Simulation summary

## triclinic ordered Hf₀.₈₇₅Ti₀.₁₂₅O₂ [No. 1]
at 1064 nm, r2SCAN carried to HSE06's gap by Miller's rule results
largest d for like polarisations at 1064 nm: 6.54 pm/V
powder's d at 1064 nm: 3.65 pm/V
phase-matched d²/n³ at 1064 nm: 0.38 pm²/V²

## HfZrO4 [P-4m2]
at 1064 nm, r2SCAN carried to HSE06's gap by Miller's rule results
largest d for like polarisations at 1064 nm: 0.92 pm/V
powder's d at 1064 nm: 0.67 pm/V
phase-matched d²/n³ at 1064 nm: 0.06 pm²/V²

## monoclinic Hf₃SnO₈ [No. 3]
at 1064 nm, r2SCAN carried to HSE06's gap by Miller's rule results
largest d for like polarisations at 1064 nm: 0.36 pm/V
powder's d at 1064 nm: 0.26 pm/V
phase-matched d²/n³ at 1064 nm: 0.01 pm²/V²